| compound | symmetry | system | method | remark | top optical phonon [cm-1] |
|---|---|---|---|---|---|
| SnInCu2 | P4/mmm | - | PET-OMat-S (machine-learned potential) | doubtful: it relaxed to a cell whose proportions differ from the given one's by over 8%; without LO-TO splitting | 149 |
| Cu3Cl2Br | Immm | - | GFN1-xTB (tight binding) | without LO-TO splitting | 222 |
| Sb4S3Te3 | C2/m | - | PBE+D3(BJ) | without LO-TO splitting | 246 |
| Zr2SnBaO6 | Cmcm | - | MACE-MPA-0 (machine-learned potential) | without LO-TO splitting | 736 |
| Hf2ZrTiO8 | Cmmm | +1.2% biaxial strain in the (010) plane | GGA-PBEsol | without LO-TO splitting | 776 |
| CdZnTe2 | P-4m2 | - | PET-OMat-S (machine-learned potential) | without LO-TO splitting | 163 |
| CsCl-type ruthenium monoaluminide | - | [001] axis strained uniaxially by -0.8% | PET-MAD-S 1.6 (machine-learned potential) | without LO-TO splitting | 323 |
| Zn3CdS2Se2 | R3m | (11-20)-plane biaxial strain: +2.4%, cell clamped out of plane | GGA-PBEsol | without LO-TO splitting | 308 |
| Ge3Si | P-4m2 | - | r²SCAN | without LO-TO splitting | 405 |
| cadmium dichloride | R-3m | -1.5% (0001) biaxial strain | PET-OMat-S+D3(BJ) (machine-learned potential) | without LO-TO splitting | 226 |
| matlockite-type BaFBr | P4/nmm | +2.4% uniaxial strain along [110] | GGA-PBEsol | without LO-TO splitting | 259 |
| NbTaSb2 | Imm2 | - | PET-OMat-S (machine-learned potential) | without LO-TO splitting | 235 |